Computed values

When the reaction Ta(NtBu)(NMe2)3 → C10H26N4Ta* + H* (by C-H scission; Ta(NtBu)(NMe2)3 = (tert-butylimido)tris(dimethylamido)tantalum) at a full inhibitor layer of aniline (bound by aniline → C6H6N* + ½ H2; 2.7 per nm²), less one molecule per cell, on clean W(110) (surface cell area 1.48 nm²) is calculated with r2SCAN+rVV10 (remark: not checked against measurements; its electronic state is in doubt), the activation energy Ea referenced to the adsorbed state is 0.72 eV.
We ran transition-state theory on rev-vdW-DF2//r2SCAN+rVV10 on ZrCl4 adsorbed on a full inhibitor layer of aniline (bound by aniline + OH* → C6H6N* + H2O; 4.2 per nm²) on a-HfO2 slab with 6.7 surface OH per nm² (lateral cell area 1.19 nm², under 10 Pa of gas) (remark: not checked against measurements; one patch of a glass that a learned potential made; with estimated vibrations) and found that its log10 θeq of the intact molecule at 250 °C, neglecting reactions is -9.8.
When (dimethylamino)dimethyl(3,3,3-trifluoropropyl)silane adsorbed on pristine TiN(100) (surface cell area 1.16 nm²) is calculated with transition-state theory on r2SCAN+rVV10 (remark: not checked against measurements), the Arrhenius activation energy for molecular desorption (250 °C) is 1.32 eV, the log10 of the attempt frequency for molecular desorption in s⁻¹ at 250 °C is 20.2, the log10 k_des (k_des in s⁻¹) for desorption of the intact molecule at 150 °C is 4.5, the log10 k_des (k_des in s⁻¹) for desorption of the intact molecule at 250 °C is 7.6, the log10 k_des (k_des in s⁻¹) for desorption of the intact molecule at 350 °C is 9.6 and the log10 k_des (k_des in s⁻¹) for desorption of the intact molecule at 450 °C is 11.0.
We ran transition-state theory on optB88-vdW//r2SCAN+rVV10 on the reaction [C2H6N]* + Ru(tmm)(CO)3 → [C2H6N]Ru(tmm)(CO)2* + CO (Ru(tmm)(CO)3 = tricarbonyl(trimethylenemethane)ruthenium) at a full inhibitor layer of (dimethylamino)trimethylsilane (bound by SiMe3(NMe2) → SiC3H9* + C2H6N*; 0.7 per nm²) on SiO2 (amorphous, dried, strained exposed Si, 1.4 free OH/nm²) (lateral cell area 1.45 nm², under 10 Pa of gas) (remark: not checked against measurements; an unconfirmed saddle; one patch of a glass that a learned potential made; the slab has a lower form; with estimated vibrations) and found that its log10 of the site-normalised net rate (s⁻¹) at 150 °C, parallel reactions not considered is -17.4, its log10 of the site-normalised net rate (s⁻¹) at 250 °C, parallel reactions not considered is -14.3 and its log10 of the site-normalised net rate (s⁻¹) at 350 °C, parallel reactions not considered is -12.1.
When the reaction Rh(acac)3 → C15H20O6Rh* + H* (by C-H scission; Rh(acac)3 = tris(acetylacetonato)rhodium) at a full inhibitor layer of (dimethylamino)trimethylsilane (bound by SiMe3(NMe2) → SiC5H14N* + ½ H2; 1.9 per nm²), less one molecule per cell, on clean Ru(0001) (surface cell area 1.57 nm²) is calculated with optB88-vdW//r2SCAN+rVV10 (remark: not checked against measurements; a higher saddle may lie on the way; an unconfirmed saddle), the transition-state energy relative to the separated reactants is -1.36 eV, the activation energy Ea referenced to the adsorbed state is 0.27 eV and the shift of the transition-state energy by the inhibitor, inhibited less uninhibited surface, each at its best site is 1.15 eV.
We ran r2SCAN+rVV10 on the reaction C4H9S* → C4H9* + S* at a full inhibitor layer of butanethiol (bound by BuSH → C4H9S* + ½ H2; 5.9 per nm²) on clean Cu(100) (surface cell area 1.01 nm²) and found that its Bader partial charge on the reacting Cu atom in the transition-state structure is 0.14 e, its Bader partial charge on the reacting C atom in the transition-state structure is -0.07 e and its Bader partial charge on the reacting S atom in the transition-state structure is -0.67 e.